Computed values

When a Cuᵢ⁰ center in KBaVF₆ (P3m1, trigonal) (27-atom cell, from the pure elements) is calculated with DFT (r2SCAN), the formation energy is 3.22 eV.
We ran DFT (r2SCAN) on Mn substituting for Cu in Cu2ZnGaTe4 (I-42m) (1 in 8) and found that its lattice constant a is 5.992 Å, its lattice constant c is 12.19 Å, its mean distance from the doped site to its 4 nearest neighbours is 2.691 Å and its change in volume per atom is 1.487 %.
We ran DFT (r2SCAN) on Sr₄Pd₆Cu₂SnSb₇ (P1, triclinic) (close pair) and found that its shortest distance between the two Sn atoms is 3.896 Å.
We ran hybrid DFT (HSE06) on a Laᵢ⁰ center in La₂RhNi₃Si₄ (P4̄m2, tetragonal) (30-atom cell, from the pure elements) (remark: doubtful: it includes the strain energy of another functional's geometry) and found that its formation energy is 4.63 eV.
We ran MACE-MPA-0 (machine-learned potential) on a Ru_Ir⁰ center (site 3 of 3) in RuIr₃ (C2/m, monoclinic) (32-atom cell, Ir-rich) and found that its formation energy is 0.13 eV.
We ran hybrid DFT (HSE06) on the (001) L-Mg₂NF surface (5.0 Å film) and found that its surface energy is 0.91 J/m2.
When a Si_As center in Cu₃AsSe₄ (P4̄3m, cubic) (1 in 8) is calculated with r2SCAN+SOC, the density of states within about 0.4 eV of the Fermi level is 0.440 states/eV per atom.
We ran WC on RhPt2Ge4 (C2/m) (remark: doubtful: it includes the strain energy of another functional's geometry) and found that its formation energy is -0.39 eV/atom.
We ran DFT (LDA) on PdAl₄Si (I4₁/amd, tetragonal) and found that its density of states within about 0.4 eV of the Fermi level is 0.287 states/eV per atom.
We ran vdW-DF-cx on In substituting for Sn in KSnH (P-1) (1 in 12) (remark: doubtful: it includes the strain energy of another functional's geometry) and found that its substitution energy is 0.71 eV.
We ran TM on InGaSbAlAs₄ (I4̄, tetragonal) (remark: doubtful: it includes the strain energy of another functional's geometry) and found that its formation energy is -0.01 eV/atom.
We ran DFT-PBEsol on ErCo₂Si₂ (I4/mmm, tetragonal) and found that its largest spin moment on one atom is 2.604 μB.
When a Ga_Cu⁰ center in CuCd₂GaTe₄ (I4̄2m, tetragonal) (32-atom cell, from the pure elements) is calculated with PET-OMat-S+D3(BJ) (machine-learned potential), the formation energy is 0.73 eV.
We ran DFT (LDA) on SrAgIn₂ (R3̄m, rhombohedral) (remark: doubtful: it includes the strain energy of another functional's geometry) and found that its formation energy is -0.31 eV/atom.
When the (001) La₂In surface (Pnma, orthorhombic) (9.8 Å film) is calculated with DFT-PBEsol, the density of states within about 0.2 eV of the Fermi level is 1.321 states/eV per atom.
When TlInCuCl2Br2 (Cmcm) is calculated with PET-OMAD-S (machine-learned potential), the shear modulus (Hill average) is 10.21 GPa, the Young's modulus (Hill average) is 27.62 GPa, the highest zone-centre vibration of the computed cell is 268.4 cm⁻¹, the Poisson's ratio (Hill average) is 0.352, the longitudinal speed of sound in a polycrystal is 2.789 km/s and the transverse speed of sound in a polycrystal is 1.333 km/s.